DFT results

| Compound | Case | Theory | Remark | Result |
|---|---|---|---|---|
| a-InGaO (In:Ga = 1:2) | Ga atom (neighbours O at 1.85, 1.90, 1.99 and 2.03 Å; nearest metal Ga at 2.73 Å; 1.8 Å from the defect) at an O vacancy (charge +1; the missing O was bonded to 3 Ga; nearest metals Ga at 1.8 Å, Ga at 2.0 Å, Ga at 2.2 Å, In at 3.3 Å and Ga at 3.4 Å) | r²SCAN | a learned potential made the glass; this form is never the stable one in HSE06 | s-like net spin within the atom's PAW radius 0.044 electrons; p-electron spin moment of the atom within its PAW sphere 0.053 electrons; d-projected spin population within the atomic PAW sphere 0.014 electrons |
| amorphous Ga-Zn oxide (Ga:Zn = 5:1) | O atom (neighbours Ga at 1.90 Å (which has 4 O), Ga at 1.90 Å (3 O), Ga at 2.01 Å (5 O); 2.61 Å from the defect) at an O vacancy (charge +1; the missing O was bonded to 1 Ga and 2 Zn; nearest metals Ga at 1.9 Å, Zn at 2.3 Å, Zn at 2.5 Å, Ga at 3.3 Å and Ga at 3.5 Å) | LAK on r²SCAN geometries | a learned potential made the glass; this form is never the stable one in HSE06 | s-like net spin within the atom's PAW radius 0.008 electrons; p-electron spin moment of the atom within its PAW sphere 0.064 electrons |